Simulation summary

When Si3N4 in P63/m (β-Si3N4-type structure, in shear on (01-10) along [2-1-10], other stresses relaxed) is calculated with RPBE (remark: the same calculation in r2SCAN missed its lab check), the ideal shear strength (first peak of the true stress) is 19.0 GPa.
When the gas-phase reaction RhH(CO)4 → Rh(CO)4 + H is calculated with r²SCAN+rVV10//PBE0-D3(BJ) (remark: not checked against measurements), the reaction enthalpy at 298 K is 275.6 kJ/mol.
When a single H adatom on Cu(110) is calculated with r²SCAN+rVV10 (remark: not checked against measurements), the adsorption energy from the free atom (negative if bound) is -2.588 eV.
When the third transition state in the aqueous cleavage of the Hf-O bond of HfF3-OSi(OH)3 (a cluster model of a silicate of Hf) by H3PO4 (3 further explicit waters, etchant at 1 mol/L, a path on which the metal first binds the new group; at this point: H transfer) is calculated with ωB97M-V/SMD//B3LYP-D4, the Hf-O Wiberg bond order (bond to the leaving group) is 0.39, the intrinsic atomic orbital charge on the central Hf is 1.88 e and the intrinsic atomic orbital charge on the leaving O is -0.92 e.
We ran harmonic transition-state theory on optB88-vdW//rev-vdW-DF2 on the reaction SiH2N(CH3)2* → SiHN(CH3)2* + H* on Si-terminated C54-TiSi2(111) (remark: the same calculation in rev-vdW-DF2 missed its lab check on barriers) and found that its log10 of the forward rate constant in s⁻¹ (200 °C) is 5.4, its log10 of the forward rate constant in s⁻¹ (300 °C) is 6.8, its log10 of the forward rate constant in s⁻¹ (400 °C) is 7.7 and its log10 of the backward rate constant in s⁻¹ (300 °C, per site at unit coverages) is 7.2.
We ran optB88-vdW//rev-vdW-DF2 on Ta(HBr)(NH2)Br4* → Ta(NH2)Br4* + HBr* on the N-terminated ε-TaN(10-11) surface (remark: the same calculation in rev-vdW-DF2 missed its lab check; only an estimate, as no saddle converged; a reactant or product has no intact minimum; further bonds break past the saddle; the top lies below the separated reactants or products) and found that its activation barrier from the adsorbed reactant is -0.01 eV.
When a pair of neutral C and Fe atoms in vacuum (lowest state found, V(r)/(Z_1Z_2e²/4πε_0r)) is calculated with scalar-relativistic r²SCAN (remark: not checked against measurements), the screening function (0.1 Å apart) is 0.495, the screening function (0.125 Å apart) is 0.431, the screening function (0.15 Å apart) is 0.377, the screening function (0.2 Å apart) is 0.288, the screening function (0.25 Å apart) is 0.222 and the screening function (0.3 Å apart) is 0.174.
We ran HSE06 hybrid DFT on platinum on the silicon site in quartz (SiO2) in P3221 (charge 0, spin 1, about C2 symmetry, nucleus: Pt with 4 O at 1.87 to 1.89 Å, part of the defect and with the most spin) (remark: transition-metal guests' couplings missed their lab check; the orbital term is left out, and may be large) and found that its axial ¹⁹⁵Pt hyperfine coupling b (A∥ = a + 2b) is 70.3 MHz.